DFT results

tricarbonyl(2,3-dimethylbutadiene)ruthenium adsorbed on diamond(100)-(2×1), with one H on each dimer atom, molecular adsorption, coverage 0.99 nm⁻² by RPBE-D3//r2SCAN+rVV10 (remark: not checked against measurements) => adsorption energy (negative if bound) -0.52 eV
a-InGaZnO (In:Ga:Zn = 1:3:6), Ga atom (bonded to 4 O at 1.83 to 1.90 Å), defect-free quenched configuration #4 by r2SCAN meta-GGA (remark: such values missed their lab check; a learned potential made the glass) => quadrupole interaction constant C_Q of the ⁷¹Ga nucleus 17.6 MHz, η (EFG) 0.47
reaction Cu(acac)2* → Cu(acac)* + acac* on Al-terminated θ-CuAl2(001) precovered with 1.6 acac per nm², 1.83 nm² cell, acac: acetylacetonate by rev-vdW-DF2 (remark: this method missed its lab check on clean surfaces' barriers; the barrier may be far too high, as the path may not begin at the reactant's lowest pose; the saddle has no imaginary mode on a rigid slab; the surface itself rearranges; the clean surface's value is doubtful; it binds differently on the clean surface) => transition-state destabilization relative to the clean surface, both energies referenced to the gas (positive = less stable) 0.87 eV
hydroxylated monoclinic ZrO2(-111), with 4.5 bridging OH per nm², reaction O-H* + Mo(C6H6)2 → O-Mo(C6H6)(C6H6·H)*, 1.33 nm² cell by optB88-vdW//r2SCAN+rVV10 (remark: not checked against measurements; a structure isn't fully relaxed) => ΔE_rxn (separated reactants → adsorbed products) -0.28 eV